DFT results

rhombohedral Ge3Si (11-20) [R3m, No. 160] (6.0 Å film with H-terminated surfaces) was studied in HSE06@PBE, where its calculated lowest direct bandgap equals 2.111 eV. cubic CoFe2Rh [Fm-3m, No. 225] was studied in r²SCAN, where its average DOS within approximately ±0.4 eV of the Fermi level equals 0.552 states/eV per atom, its spin polarisation near the Fermi level equals -55.12 % and its maximum local spin moment equals 3.177 μ_B. Within HSE06@PBE, rhombohedral gallium sesquioxide (11-20) [R-3, No. 148] (thickness t = 5.1 Å) is found to have a calculated lowest direct bandgap of 3.755 eV. When bulk Ga2O3 (β, C2/m) is measured, the smallest direct gap is 4.9 eV (ARPES). orthorhombic MoNb (010) [Cmmm, No. 65] (thickness t = 6.9 Å) was studied in r²SCAN, where its average DOS within approximately ±0.2 eV of the Fermi level equals 0.998 states/eV per atom.